{"formula": "μ-Nb6Co7", "sg": "R-3m", "xc": "r2SCAN+rVV10", "ΔHf [eV per atom]": -0.08}